Calculations on the aqueous reaction of H3PO4 with SiF3–NHSiH3 (a molecular model of silicon nitride) to cleave the Si–N linkage (4 added explicit waters, c(etchant) = 1 mol/L, associative path instead of the lowest path located) with PBE0-D3(BJ)/SMD//B3LYP-D4 (remark: this method missed its lab check; rough, as a constrained structure stands in for a saddle; ωB97M-V's Si-N barriers are far below those from measured etch rates) yield a Gibbs energy barrier at 25 °C (largest rise from the reactants or any minimum reached first) of 49.1 kJ/mol.
Calculations on aqueous-phase Si–N bond cleavage by H2O in the silicon nitride model cluster SiF3-NHSiH3 (microsolvated with 1 extra H2O, in neat H2O, associative (via adduct)) with r2SCAN-D4/SMD//B3LYP-D4 (remark: this method missed its lab check; ωB97M-V's Si-N barriers are far below those from measured etch rates) yield a Gibbs energy barrier at 25 °C (largest rise from the reactants or any minimum reached first) of 47.9 kJ/mol and a log10 of the Eyring rate per bond in s⁻¹ (25 °C, in pure water) of 4.4.
With r2SCAN-D4/SMD//B3LYP-D4, we obtain for the aqueous GeH(SiH3)2-OH + H2O2 reaction (Ge–O cleaved, etchant O–O bond preserved, SiGe cluster model) (3 added explicit waters, c(etchant) = 1 mol/L, associative path instead of the lowest path located) (remark: this method missed its lab check) a Gibbs energy barrier at 25 °C (largest rise from the reactants or any minimum reached first) of 75.9 kJ/mol.
With LC-ωPBE-D3(BJ)/SMD//B3LYP-D4, we obtain for H2PO4⁻-induced splitting of Si(OSiH3)(OH)2-OH (SiO2 model cluster) at its Si–O bond under aqueous conditions (3 added explicit waters, c(etchant) = 1 mol/L, associative path instead of the lowest path located) (remark: this method missed its lab check) a Gibbs energy barrier at 25 °C (largest rise from the reactants or any minimum reached first) of 42.5 kJ/mol.
With ωB97M-V/SMD//B3LYP-D4, we obtain for the cleavage of the Si-H bond of SiH(CH3)2-H (a cluster model of hydrogen-rich SiC or SiCO) by OH⁻ in aqueous solution (1 M etchant, 3 more waters treated explicitly, associative channel) (remark: this method missed its lab check) a Gibbs energy barrier at 25 °C (largest rise from the reactants or any minimum reached first) of 75.6 kJ/mol, a log10 of the Eyring rate per bond in s⁻¹ (25 °C, 1 mol/L of etchant) of -0.4 and a log10 of the second-order Eyring rate constant per bond in L mol⁻¹ s⁻¹ (25 °C, dilute limit) of -0.4.
With PBE0-D3(BJ)/SMD//B3LYP-D4, we obtain for Si–Si bond breaking by HF attack on Si(OH)3-SiH2SiH3 in water (cluster model for Si) (1 M etchant, 3 more waters treated explicitly, associative channel) (remark: this method missed its lab check) a Gibbs energy barrier at 25 °C (largest rise from the reactants or any minimum reached first) of 65.6 kJ/mol and a log10 of the Eyring rate per bond in s⁻¹ (25 °C, 1 mol/L of etchant) of 1.3.
With r2SCAN-D4/SMD//B3LYP-D4, we obtain for Si–O bond scission of Si(CH3)2–O by aqueous HF2⁻ in cyclic Si(CH3)2O(SiH2O) (cluster model for a low-dielectric-constant organosilicate) (1 M etchant, 3 more waters treated explicitly, associative channel) (remark: this method missed its lab check) a Gibbs energy barrier at 25 °C (largest rise from the reactants or any minimum reached first) of 30.0 kJ/mol and a log10 of the Eyring rate per bond in s⁻¹ (25 °C, 1 mol/L of etchant) of 7.5.
With PBE0-D3(BJ)/SMD//B3LYP-D4, we obtain for Si-O bond breaking by H2O, with assistance from H3PO4, in the water-solvated SiF3-OSi(OH)F2 cluster model of SiO2 (3 added explicit waters, c(etchant) = 1 mol/L, associative path instead of the lowest path located) (remark: this method missed its lab check; rough, as a constrained structure stands in for a saddle) a Gibbs energy barrier at 25 °C (largest rise from the reactants or any minimum reached first) of 56.3 kJ/mol.
With LC-ωPBE-D3(BJ)/SMD//B3LYP-D4, we obtain for Si–Si scission by NH3(aq) in SiH3-SiH3 (Si cluster model) (extra explicit waters: 3, etchant: 1 M, mechanism: direct (no adduct), path: alternative to the lowest found) (remark: this method missed its lab check; rough, as a constrained structure stands in for a saddle) a Gibbs energy barrier at 25 °C (largest rise from the reactants or any minimum reached first) of 153.4 kJ/mol.
Calculations on NH2O⁻ attack on Si(OH)3-H in water leading to Si–H cleavage (3 added explicit waters, c(etchant) = 1 mol/L, associative path instead of the lowest path located) with DLPNO-CCSD(T)/CBS//B3LYP-D4 plus ωB97M-V/SMD solvation (remark: this method missed its lab check) yield a Gibbs energy barrier at 25 °C (largest rise from the reactants or any minimum reached first) of 76.4 kJ/mol.
Calculations on acid hydrolysis of the Si–N bond in the silicon nitride cluster model Si(NH2)2(OH)-NHSiH3 by H3O⁺ in aqueous solution (2 added explicit waters, c(etchant) = 1 mol/L, associative path instead of the lowest path located) with r2SCAN-D4/SMD//B3LYP-D4 (remark: this method missed its lab check; the vibrations don't confirm a saddle; ωB97M-V's Si-N barriers are far below those from measured etch rates) yield a Gibbs energy barrier at 25 °C (largest rise from the reactants or any minimum reached first) of 65.9 kJ/mol.
Calculations on the aqueous cleavage of the Si-Si bond of SiH2(NH2)-SiH3 (a cluster model of silicon-rich nitride) by HF2⁻ (1 M etchant, 3 more waters treated explicitly, associative channel) with LC-ωPBE-D3(BJ)/SMD//B3LYP-D4 (remark: this method missed its lab check) yield a Gibbs energy barrier at 25 °C (largest rise from the reactants or any minimum reached first) of 49.2 kJ/mol and a log10 of the Eyring rate per bond in s⁻¹ (25 °C, 1 mol/L of etchant) of 4.2.
Calculations on OH⁻-induced splitting of Ti(OH)2F-OTi(OH)3 (TiO2 model cluster) at its Ti–O bond under aqueous conditions (hydrolysis reaction, 3 additional explicit waters, etchant concentration 1 mol/L) with r2SCAN-D4/SMD//B3LYP-D4 (remark: this method missed its lab check; the metal has fewer neighbors than in many solids, so may react far more easily than its film; the metal may hold too few waters; ωB97M-V's barriers on metals are below measured ones; forms with a further bridge, which can be much lower, were left out) yield a Gibbs energy barrier at 25 °C (largest rise from the reactants or any minimum reached first) of 30.7 kJ/mol and a log10 of the Eyring rate per bond in s⁻¹ (25 °C, 1 mol/L of etchant) of 7.4.
With ωB97M-V/C-PCM//B3LYP-D4, we obtain for the aqueous cleavage of the Si-O bond of Si(OH)3-OPO(OH)2 (a cluster model of phosphosilicate glass) by HF2⁻ with NH4⁺ (3 further explicit waters, etchant at 1 mol/L, its parts already together, associative path) (remark: this method missed its lab check) a Gibbs energy barrier at 25 °C (largest rise from the reactants or any minimum reached first) of 35.3 kJ/mol and a log10 of the Eyring rate per bond in s⁻¹ (25 °C, 1 mol/L of preassociated etchant) of 6.6.
With r2SCAN-D4/SMD//B3LYP-D4, we obtain for the breaking of the Si-N bond by HF2⁻(aq) in SiN_x modeled as the cluster Si(NH2)3-NH2 (no further explicit waters, etchant at 1 mol/L, associative path) (remark: this method missed its lab check; with so few waters the barrier may be far off; ωB97M-V's Si-N barriers are far below those from measured etch rates) a Gibbs energy barrier at 25 °C (largest rise from the reactants or any minimum reached first) of 66.6 kJ/mol and a log10 of the Eyring rate per bond in s⁻¹ (25 °C, 1 mol/L of etchant) of 1.1.
Calculations on the aqueous cleavage of the Zn-Se bond of Zn(OH)(H2O)2-SeH (a cluster model of ZnSe) by water (3 further explicit waters, in pure water, hydrolysis) with ωB97M-V/C-PCM//B3LYP-D4 (remark: this method missed its lab check; the metal has fewer neighbors than in many solids, so may react far more easily than its film; the metal may hold too few waters; ωB97M-V's barriers on metals are below measured ones) yield a Gibbs energy barrier at 25 °C (largest rise from the reactants or any minimum reached first) of 60.4 kJ/mol and a log10 of the Eyring rate per bond in s⁻¹ (25 °C, in pure water) of 2.2.